First-principles data

Compound, Symmetry, Case, Functional, Remark, Result
CsHg(NO3)Cl2, "P6_3/mmc, #194", -, r2SCAN meta-GGA, -, principal EFG component Vzz at the Hg site -55.5 ×10²¹ V/m²; mercury electric field gradient (EFG) asymmetry parameter 0.00
Ba3SrSi2, "Pmc2_1, #26", p-type carriers, HSE06+SOC, -, peak relaxation-time-normalized power factor at 300 K 8.1 ×10¹⁰ W/(m K² s); peak relaxation-time-normalized power factor at 600 K 20 ×10¹⁰ W/(m K² s)
Ag8Te3Se, "P1, #1", -, r²SCAN+SOC, "The undoped crystal's own electrons and holes change the coefficient by 10 μV/K or more up to 10¹⁹ per cm³ at 600 K and up to 10²⁰ at 900 K, and the second set's often at heavier doping and lower temperature too. Those values, of which some even have their sign reversed, hang on the gap, and on giving electrons and holes the same relaxation time. r2SCAN usually makes a gap too narrow. HSE06 gives these bands a gap of 0.56 eV", undoped Seebeck coefficient along the third-best conducting direction at 300 K -26 μV/K
rutile (TiO2), -, "interstitial B, under the most favorable growth conditions for the defect", r²SCAN with HSE06 band edges, further charges may be stable, "defect formation energy ΔHD,q (q = +3, EF = EV) -8.85 eV; defect formation energy ΔHD,q (q = +2, EF = EV) -5.58 eV"
MnPt2Cu5, "Pbam, #55", -, r2SCAN meta-GGA, -, principal EFG component Vzz at the Pt site -1.55 ×10²¹ V/m²; platinum electric field gradient (EFG) asymmetry parameter 0.16
HfNi2Ir, "P4/mmm, #123", -, r2SCAN meta-GGA, -, principal EFG component Vzz at the Hf site 8.72 ×10²¹ V/m²; Hf quadrupolar coupling constant CQ (absolute value) 711 MHz; highest ν_NQR(Hf) 152 MHz
Ba8AuIn2, C2/m, -, r2SCAN meta-GGA, -, cohesive energy 2.62 eV atom⁻¹; D(EF) 0.64 per eV per atom; unenhanced Sommerfeld coefficient γ 16.5 mJ/(mol K²); D_calc 5.11 g/cc
MgSO3·6H2O, "R3, #146", -, r²SCAN+rVV10, -, rms vibrational amplitude of oxygen in the c direction at 298 K 0.180 Å; root-mean-square displacement of oxygen perpendicular to the c axis at 298 K 0.142 Å